Simulation summary

aqueous-phase Si-C oxidation of Si(OH)2F-CH2SiH3 (cluster model of either SiC or SiCO) by H2SO5, nonconcerted oxidation, 3 additional explicit H₂O, 1 M preformed etchant complex by PBE0-D3(BJ)/SMD//B3LYP-D4 (remark: this method missed its lab check) -> ΔG‡ at 25 °C (maximum rise in G from the reactants or any prior minimum) 117.5 kJ mol⁻¹, log10 k (Eyring, per bond, k in s⁻¹, 25 °C, 1 M preassociated etchant) -7.8
reaction of Sn(OH)3-OSn(OH)2CH3 with HF2⁻ in water breaking the Sn-O bond (cluster model of a tin-oxo resist), 3 added explicit waters, c(etchant) = 1 mol/L, via initial addition of the new group to the metal by LC-ωPBE-D3(BJ)/SMD//B3LYP-D4 (remark: this method missed its lab check; the metal has fewer neighbors than in many solids, so may react far more easily than its film; the metal may hold too few waters; ωB97M-V's barriers on metals are below measured ones; forms with a further bridge, which can be much lower, were left out) -> ΔG‡ at 25 °C (maximum rise in G from the reactants or any prior minimum) 47.2 kJ mol⁻¹, log10 of the pseudo-first-order Eyring rate constant per bond in s⁻¹ at 25 °C and 1 mol/L etchant 4.5